formula & case & theory & remark & result \\
\hline
V_O–2H complex near the interface of a-SiO2 on a-InGaZnO4 & 0.8 Å into the amorphous InGaZnO4 from interface 1 & hybrid DFT (HSE06) & one site in one model; a lower structure may be missing; the passivant doesn't stay bonded at the defect; includes a wider rearrangement of the stack; an unsure charge correction; its depth differs with its charge; not checked against measurements & energy change on passivation, atoms exchanged with H2 molecules, Fermi level at midgap of amorphous InGaZnO4 (negative if exothermic) -4.15 eV \\
substitutional C on the Si site with added H near the SiO2/4H-SiC{0001} interface & 3.2 Å into the 4H-SiC from interface 1, the Si face, (0001), of 4H-SiC against SiO2 & HISS & one site in one model; the passivant doesn't stay bonded at the defect; not checked against measurements & reaction energy of defect passivation against molecular H2, with the Fermi level half the band gap above the 4H-SiC valence band edge (positive if endothermic, negative if exothermic) 0.08 eV \\